Calculated properties

rhodium gallium sulfide (RhGaS) (Pmn21), [010] axis strained uniaxially by -1%; DFT-r2SCAN (remark: without LO-TO splitting); highest zone-center phonon frequency 403 cm-1
francium potassium bromide (FrK4Br5) (Immm), [010] axis strained uniaxially by +3.6%; r2SCAN+D3(BJ) (remark: without LO-TO splitting); highest zone-center phonon frequency 147 cm-1
Mo-Cu-Al compound MoCuAl4 (R-3m); DFT-PBEsol (remark: without LO-TO splitting); highest zone-center phonon frequency 352 cm-1
cesium thallium indium bromide (CsTl2InBr4) (P2/m); PET-MAD-S 1.6 (machine-learned potential) (remark: without LO-TO splitting); highest zone-center phonon frequency 100 cm-1
La-Pd-Ni-Zn compound LaPdNiZn (R3m); DFT-r2SCAN (remark: without LO-TO splitting); highest zone-center phonon frequency 220 cm-1
scandium oxysulfide (P-3m1); DFT-PBEsol (remark: without LO-TO splitting); highest zone-center phonon frequency 506 cm-1
Ca-Cd-Y-Zn compound CaCdYZn (P4mm); DFT-PBEsol (remark: without LO-TO splitting); highest zone-center phonon frequency 178 cm-1
Sn5STe4 (R-3m); MACE-MPA-0 (machine-learned potential) (remark: without LO-TO splitting); highest zone-center phonon frequency 178 cm-1
MgGa2Se2Te2 (P1); DFT-PBEsol (remark: without LO-TO splitting); highest zone-center phonon frequency 278 cm-1
barium lanthanum tantalum oxide (Ba2LaTaO6) (C2/m), at a pressure of 5 GPa; DFT-r2SCAN (remark: without LO-TO splitting); highest zone-center phonon frequency 813 cm-1
CuSiAsSe (R3m); SevenNet-0 (machine-learned potential) (remark: without LO-TO splitting); highest zone-center phonon frequency 384 cm-1
barium digermanate (C2/c); SevenNet-0 (machine-learned potential) (remark: without LO-TO splitting); highest zone-center phonon frequency 760 cm-1
GeTiO4 (Cc), +1% biaxial strain in the (100) plane; DFT-r2SCAN (remark: without LO-TO splitting); highest zone-center phonon frequency 1022 cm-1
cesium beryllium arsenide (CsBeAs) (P63/mmc); PET-MAD-S 1.6 (machine-learned potential) (remark: without LO-TO splitting); highest zone-center phonon frequency 510 cm-1
strontium calcium antimonide (SrCa2Sb2) (P-3m1); DFT-PBEsol (remark: without LO-TO splitting); highest zone-center phonon frequency 191 cm-1
B20 cobalt monogermanide (P213); DFT-PBEsol (remark: without LO-TO splitting); highest zone-center phonon frequency 298 cm-1
hexagonal close-packed aluminum, [0001] axis strained uniaxially by -0.8%; DFT-PBEsol (remark: without LO-TO splitting); highest zone-center phonon frequency 329 cm-1
B19 TiPd (Pmma), +2.4% biaxial strain in the (100) plane, other dimensions held; PET-MAD-S 1.6 (machine-learned potential) (remark: without LO-TO splitting); highest zone-center phonon frequency 226 cm-1
Os-Ga-Tl compound OsGaTl (I4mm); PET-OMat-S (machine-learned potential) (remark: without LO-TO splitting); highest zone-center phonon frequency 206 cm-1
HfThCl8 (I-4m2), +1.5% biaxial strain in the (110) plane; DFT-r2SCAN (remark: without LO-TO splitting); highest zone-center phonon frequency 345 cm-1
titanium tungsten nitride (Ti3WN2) (Imm2); DFT-PBEsol (remark: without LO-TO splitting); highest zone-center phonon frequency 682 cm-1
C4N6 (Cmce), at a pressure of 6 GPa; MACE-MPA-0+D3(BJ) (machine-learned potential) (remark: doubtful: it relaxed to a cell whose proportions differ from the given one's by over 8%; without LO-TO splitting); highest zone-center phonon frequency 2320 cm-1
zirconium titanium sulfide (Zr3TiS8) (R-3m), at a pressure of 8 GPa; PET-OMAD-S+D3(BJ) (machine-learned potential) (remark: without LO-TO splitting); highest zone-center phonon frequency 384 cm-1
cadmium mercury magnesium sulfide (CdHgMg4S6) (P3m1); DFT-r2SCAN (remark: without LO-TO splitting); highest zone-center phonon frequency 400 cm-1
FrRb2TaO4 (I-42m), on the lattice of FrK2TaO4; DFT-HSE06 (remark: without LO-TO splitting); highest zone-center phonon frequency 865 cm-1
TaNbSi2C4 (P3m1), -3% (10-10) biaxial strain; PET-OMat-S (machine-learned potential) (remark: without LO-TO splitting); highest zone-center phonon frequency 763 cm-1
W2SO5 (P4mm), +1.5% biaxial strain in (110), no Poisson relaxation; MACE-MPA-0 (machine-learned potential) (remark: doubtful: it relaxed to a cell whose proportions differ from the given one's by over 8%; without LO-TO splitting); highest zone-center phonon frequency 1001 cm-1
ScTa5 (Cmmm); DFT-PBEsol (remark: without LO-TO splitting); highest zone-center phonon frequency 229 cm-1
Au-Ag-Sn compound AuAgSn (F-43m); PET-OMAD-S (machine-learned potential) (remark: without LO-TO splitting); highest zone-center phonon frequency 140 cm-1
Ca4SeS2Te (Pmmm); PET-MAD-S 1.6 (machine-learned potential) (remark: without LO-TO splitting); highest zone-center phonon frequency 271 cm-1
zirconium monoxide (Fm-3m), in the unit cell of ZrC; PET-OMat-S (machine-learned potential) (remark: without LO-TO splitting); highest zone-center phonon frequency 341 cm-1
indium bismuth oxide (InBiO4) (Cmmm), -1.5% (001) biaxial strain; DFT-r2SCAN (remark: without LO-TO splitting); highest zone-center phonon frequency 701 cm-1